Computed values

aluminum nitride, point defect Ta$_\text{Al}$, q = +2, w/o free-carrier scattering, directional avg. / PBEsol (partly with r²SCAN force constants) + T-matrix and Boltzmann transport (remark: the same calculation in r2SCAN missed its lab check on dopants that give free carriers; the defect's scattering is probably a little low) / defect density threshold for 10% suppression of κ$_{ph}$ at T = 300 K 1.5e+18 per cm³ / defect density threshold for 50% suppression of κ$_{ph}$ at T = 300 K 3.2e+19 per cm³
cubic boron arsenide, point defect Fe$_\text{B}$, charge state +1, free-carrier scattering neglected / PBEsol (partly with r²SCAN force constants) + T-matrix and Boltzmann transport (remark: the same calculation in r2SCAN missed its lab check on dopants that give free carriers; from a small supercell, whose images affect the defect strongly) / defect density threshold for 10% suppression of κ$_{ph}$ at T = 300 K 6.3e+17 per cm³ / defect density threshold for 50% suppression of κ$_{ph}$ at T = 300 K 7e+18 per cm³
3C-SiC (F-43m), Ru on C's site, neutral / HSE06 (partly with r²SCAN force constants) + T-matrix and Boltzmann transport (remark: the same calculation in r2SCAN missed its lab check; may not be converged in the phonon mesh; from a small supercell, whose images affect the defect strongly) / defect density threshold for 10% suppression of κ$_{ph}$ at T = 300 K 3.4e+18 per cm³ / defect density threshold for 50% suppression of κ$_{ph}$ at T = 300 K 5.1e+19 per cm³
C (Fd-3m), In on C's site, charge +1, 2 unpaired electrons, no free-carrier scattering / PBEsol (partly with r²SCAN force constants) + T-matrix and Boltzmann transport (remark: the same calculation in r2SCAN missed its lab check on dopants that give free carriers; leaves out scattering by the defect's spin or reorientation; rough, as its spin state depends on the k-points) / defect density threshold for 10% suppression of κ$_{ph}$ at T = 300 K 7.2e+17 per cm³ / defect density threshold for 50% suppression of κ$_{ph}$ at T = 300 K 1.1e+19 per cm³